DFT results

* Al3Pt [Cmcm], neutral vacancy on the Pt sublattice (VPt), 32-atom host supercell, Al-rich regime: HSE06 (remark: doubtful: it includes the strain energy of another functional's geometry) defect formation energy 1.2 eV
* GaIn2PSb2 [P3m1], neutral P-on-In antisite (PIn) (next to 3 P and 1 Sb), 24-atom simulation cell, with respect to the elemental phases: PET-OMat-S (machine-learned potential) defect formation energy 2.0 eV
* Co6Fe5Ga [Immm], neutral Fe-on-Co antisite (FeCo) (next to 6 Co, 6 Fe and 2 Ga), 24-atom simulation cell, with respect to the elemental phases: PBEsol defect formation energy 0.0 eV
* In5Sr [F-43m], neutral Sr-on-In antisite (SrIn) (6-fold site), 24-atom host supercell, In-rich regime: HSE06 (remark: doubtful: it includes the strain energy of another functional's geometry) defect formation energy 1.0 eV
* Ba2H6LiNa [P4/mmm], neutral Na-on-Li antisite (NaLi), 40-atom simulation cell, with respect to the elemental phases: PBEsol defect formation energy 1.0 eV
* Ge5Se2Sn2Te5 [Cm], neutral vacancy on the Te sublattice (VTe) (site 1 of 5), 42-atom simulation cell, with respect to the elemental phases: rev-vdW-DF2 (remark: doubtful: it includes the strain energy of another functional's geometry) defect formation energy 2.6 eV
* AgAlCuTi [P4mm], neutral Cu-on-Ti antisite (CuTi), 32-atom simulation cell, with respect to the elemental phases: PBEsol (remark: doubtful) defect formation energy 0.5 eV
* Hf2Se3 [R-3], neutral vacancy on the Hf sublattice (VHf) (site 1 of 3), 30-atom host supercell, Se-rich regime: r2SCAN-L (remark: doubtful: it includes the strain energy of another functional's geometry) defect formation energy -3.3 eV
* AlCuTi [Amm2], neutral vacancy on the Ti sublattice (VTi) (next to 5 Al, 7 Cu and 4 Ti), 36-atom simulation cell, with respect to the elemental phases: r2SCAN+D3(BJ)-ATM defect formation energy 3.0 eV
* BiCsGaH [P3m1], neutral vacancy on the Ga sublattice (VGa), 36-atom simulation cell, with respect to the elemental phases: PET-OMat-S (machine-learned potential) defect formation energy 1.3 eV
* ordered Mg0.5Zn0.5S [I-42d], neutral Mg-on-Zn antisite (MgZn), 32-atom simulation cell, with respect to the elemental phases: HSE06 (remark: doubtful: it includes the strain energy of another functional's geometry) defect formation energy -1.2 eV
* RbTl2InBr4 [P2/m], neutral Tl-on-Br antisite (next to 1 In, 2 Rb and 3 Tl), 32-atom cell, from the pure elements: mBEEF (remark: doubtful: it includes the strain energy of another functional's geometry) defect formation energy 4.3 eV
* AuBi5Ca8 [I-4], neutral native Bi interstitial (Bi_i), 28-atom simulation cell, with respect to the elemental phases: SCAN+rVV10 (remark: doubtful: it includes the strain energy of another functional's geometry) defect formation energy -0.3 eV
* CoNb [P63/mmc], neutral vacancy on the Nb sublattice (VNb) (16-fold site), 36-atom host supercell, Nb-rich regime: r2SCAN+SOC (remark: doubtful: it includes the strain energy of another functional's geometry) defect formation energy 2.7 eV
* Ga2In2PSb3 [P3m1], neutral In-on-Sb antisite (InSb) (site 3 of 3), 32-atom simulation cell, with respect to the elemental phases: optB88-vdW (remark: doubtful: it includes the strain energy of another functional's geometry) defect formation energy 0.9 eV
* GeLi2MgTe4 [I-4], neutral Cu interstitial defect (Cu_i), 32-atom simulation cell, with respect to the elemental phases: PBEsol defect formation energy 0.9 eV
* MnO4Ti2 [I41/amd], neutral vacancy on the Ti sublattice (VTi), 28-atom simulation cell, with respect to the elemental phases: AM05 (remark: doubtful: it includes the strain energy of another functional's geometry) defect formation energy 1.7 eV
* Ca2Mg5Y [I4/mmm], neutral H interstitial defect (H_i), 32-atom simulation cell, with respect to the elemental phases: HSE06 (remark: doubtful: it includes the strain energy of another functional's geometry) defect formation energy -0.5 eV
* BiSe5Y6 [C2/m], neutral vacancy on the Se sublattice (VSe) (site 1 of 3), 36-atom simulation cell, with respect to the elemental phases: LDA (remark: doubtful: it includes the strain energy of another functional's geometry) defect formation energy 4.5 eV
* Cd6HgTe7 [P1], neutral vacancy on the Cd sublattice (VCd) (site 4 of 6), 28-atom simulation cell, with respect to the elemental phases: TM (remark: doubtful: it includes the strain energy of another functional's geometry) defect formation energy 2.4 eV
* AsIrTe [Pmn21], neutral Ir-on-Te antisite (IrTe), 24-atom simulation cell, with respect to the elemental phases: HSE06 (remark: doubtful: it includes the strain energy of another functional's geometry) defect formation energy 3.4 eV
* AlSZr3 [Cmcm], neutral native S interstitial (S_i), 30-atom simulation cell, with respect to the elemental phases: HSE06 (remark: doubtful: it includes the strain energy of another functional's geometry) defect formation energy -0.8 eV
* IrNbNi4 [F-43m], neutral vacancy on the Ir sublattice (VIr), 24-atom simulation cell, with respect to the elemental phases: r2SCAN+rVV10 defect formation energy 2.9 eV
* AuCu3 [P63/mmc], neutral Cu vacancy, 24-atom cell, Au-rich: PBEsol (remark: doubtful) defect formation energy 0.9 eV
* LuNOV [P4/mmm], neutral vacancy on the O sublattice (v_O), 32-atom simulation cell, with respect to the elemental phases: PBEsol defect formation energy 4.9 eV
* Hg2S4SeZn3 [I-4m2], neutral Zn-on-Hg antisite (ZnHg), 30-atom simulation cell, with respect to the elemental phases: r2SCAN+SOC (remark: doubtful: it includes the strain energy of another functional's geometry) defect formation energy -1.4 eV
* CuPt9Sn2 [P4/mmm], neutral vacancy on the Sn sublattice (VSn), 24-atom simulation cell, with respect to the elemental phases: SevenNet-0 (machine-learned potential) defect formation energy 2.3 eV
* Ge4Si7Sn [P3m1], neutral native Sn interstitial (Sn_i), 36-atom simulation cell, with respect to the elemental phases: PET-OMat-S (machine-learned potential) defect formation energy 2.7 eV
* Au2BaO2 [I41/amd], neutral vacancy on the O sublattice (VO), 30-atom simulation cell, with respect to the elemental phases: PBEsol defect formation energy 2.0 eV
* In6Pd6Sr [C2/m], neutral native Pd interstitial (Pd_i), 26-atom simulation cell, with respect to the elemental phases: vdW-DF2 (remark: doubtful: it includes the strain energy of another functional's geometry) defect formation energy 2.1 eV
* Ti2Rh3Cu [P-3m1], neutral Cu vacancy, 36-atom cell, from the pure elements: MACE-MPA-0 (machine-learned potential) defect formation energy 1.2 eV
* AlCu2InSSe3 [P1], neutral Xe interstitial defect (Xe_i), 40-atom simulation cell, with respect to the elemental phases: PBEsol defect formation energy 4.2 eV